DFT results

compound & space group & system & method & result & experimental value \\
\hline
B48 Ca7 F12 K2 Li10 & No. 123 & spin polarisation off & r2SCAN+rVV10 & density 2.48 g/cm³; cohesive energy 5.61 eV/atom; states at Fermi level 0.007 per eV per atom & - \\
As4 Ca4 Hf1 & No. 12 & - & r2SCAN & density 4.54 g/cm³; energy above competing phases 110 meV/atom; cohesive energy 4.17 eV/atom; states at Fermi level 0.02 per eV per atom & - \\
Mg2HgO3 & P-1 & - & r2SCAN+rVV10 & density 6.66 g/cm³; cohesive energy 4.23 eV/atom & - \\
La2 S4 Zn1 & No. 62 & - & r2SCAN+rVV10 & density 4.61 g/cm³; cohesive energy 5.22 eV/atom & - \\
Al2 Mo1 O6 & No. 162 & spin polarisation off & r2SCAN & density 4.89 g/cm³; cohesive energy 6.01 eV/atom & - \\
Co4 Ge4 Mg1 Mo3 & No. 215 & - & r2SCAN+rVV10 & density 7.96 g/cm³; energy above competing phases -28 meV/atom; cohesive energy 4.85 eV/atom & - \\
Fe1 Ga2 Sn1 & No. 12 & - & r2SCAN & density 6.30 g/cm³; energy above competing phases 85 meV/atom; cohesive energy 3.40 eV/atom; states at Fermi level 0.25 per eV per atom & - \\
nickel oxide (NiO) & No. 194 & - & r2SCAN+U & density 6.75 g/cm³; energy above competing phases 28 meV/atom & NiO (bunsenite, Fm-3m): density = 6.7 g/cm³ (synthetic) \\
Ge6 Nb1 & No. 139 & - & r2SCAN & density 6.57 g/cm³; energy above competing phases 373 meV/atom; cohesive energy 4.01 eV/atom; states at Fermi level 0.57 per eV per atom & - \\
Fe2 Hf1 La1 & No. 139 & - & r2SCAN & density 8.56 g/cm³; energy above competing phases 257 meV/atom; cohesive energy 4.84 eV/atom; states at Fermi level 0.65 per eV per atom & - \\
Mo1 Si2 Ti1 & No. 26 & spin polarisation off & r2SCAN & density 5.83 g/cm³; cohesive energy 5.49 eV/atom; states at Fermi level 0.285 per eV per atom & - \\
S5 Si1 Ti2 & No. 166 & - & r2SCAN+rVV10 & density 3.04 g/cm³; energy above competing phases 164 meV/atom; cohesive energy 4.92 eV/atom; states at Fermi level 0.26 per eV per atom & - \\
Fe1 Ir1 Ti2 & No. 123 & - & r2SCAN & density 10.14 g/cm³; energy above competing phases 29 meV/atom; cohesive energy 5.93 eV/atom; states at Fermi level 0.46 per eV per atom & - \\
NbCr2C2 & P-3m1 & - & PBEsol & density 7.26 g/cm³; energy above competing phases 118 meV/atom; states at Fermi level 0.93 per eV per atom & - \\
Cu3 Sn2 & No. 187 & - & r2SCAN & density 8.27 g/cm³; cohesive energy 3.51 eV/atom; states at Fermi level 0.334 per eV per atom & - \\
Mn2 Pd1 & No. 65 & - & r2SCAN & density 8.10 g/cm³; energy above competing phases 8 meV/atom; cohesive energy 3.87 eV/atom; states at Fermi level 0.43 per eV per atom & - \\
B2 Be1 C4 & No. 8 & - & r2SCAN & density 2.30 g/cm³; energy above competing phases 106 meV/atom; cohesive energy 6.67 eV/atom & - \\
F8 Se1 Si1 & No. 1 & - & r2SCAN+rVV10 & density 3.03 g/cm³; energy above competing phases 6 meV/atom; cohesive energy 4.07 eV/atom & - \\
Fe1 Mn1 O3 & No. 73 & - & r2SCAN+U & density 5.00 g/cm³; energy above competing phases 17 meV/atom & Fe1 Mn1 O3 (bixbyite, Ia-3): density = 4.945 g/cm³ \\
O6 Ru1 Y2 & No. 15 & - & r2SCAN & density 5.45 g/cm³; energy above competing phases 132 meV/atom; cohesive energy 6.01 eV/atom & - \\
Ge1 Ir2 O5 & No. 14 & - & r2SCAN & density 10.65 g/cm³; energy above competing phases 96 meV/atom; cohesive energy 5.16 eV/atom; states at Fermi level 0.38 per eV per atom & - \\
Al1 As1 Ni1 Se1 & No. 59 & - & r2SCAN+rVV10 & density 4.75 g/cm³; energy above competing phases 243 meV/atom; cohesive energy 4.02 eV/atom; states at Fermi level 0.41 per eV per atom & - \\
Mo1 O7 Rh1 Ta1 & No. 14 & - & r2SCAN+rVV10 & density 7.30 g/cm³; energy above competing phases 14 meV/atom; cohesive energy 6.18 eV/atom & - \\
Ca2 N3 Ta1 & No. 36 & spin polarisation off & r2SCAN & density 5.18 g/cm³; cohesive energy 5.89 eV/atom & - \\